Computed values

[PBEsol on r²SCAN geometries] non-crystalline HfO2 confined between the (001) faces of two TaN electrodes, model's 5 Hf atoms bonded to five O and one N in the amorphous HfO2 in a stack (remark: atoms' shifts narrowly missed their lab check; one small model of the interface; the shift's zero is unsure by a few tenths of an eV; the frozen core made Hf's shifts 21% too large in test molecules): average initial-state contribution to the Hf 4f binding-energy shift, measured from the mean line 3 to 5.5 Å into the amorphous HfO2 from the metal = -0.37 eV, min. initial-state Hf 4f BE shift vs. the mean BE in a-HfO2, 3–5.5 Å from the metal = -0.47 eV, highest Hf 4f binding energy shift in the initial-state approximation, relative to the average binding energy in amorphous HfO2 at 3–5.5 Å from the metal = -0.22 eV